First-principles data

r²SCAN+rVV10 run on hydroxylated (101) face of α-cristobalite SiO2 with 4.9 OH nm⁻² present as single silanols, band of the O-H stretch of weakly hydrogen-bonded OH bonded to Ga and Si (one mode per cell) at the reacting site after the step O-H* + GaMe3 → O-GaMe2* + CH4, 1.6 nm² cell (remark: not checked against measurements; the product may have lower forms) finished: integrated IR absorption intensity per cell, polarised along the surface normal = 0.3 km/mol
DFT (PBEsol) run on Si(110) covered with hydrogen except at the reacting site, band of the wag of BH2 bonded to Si (one mode per cell) at the reacting site after the step BH3(g) → BH2* + H* (at two bonded surface atoms (bare Si and bare Si)), 1.3 nm² cell (remark: not checked against measurements; the product may have lower forms; rough, from few k-points) finished: infrared intensity per cell, sum of the two in-plane polarizations = 17 km/mol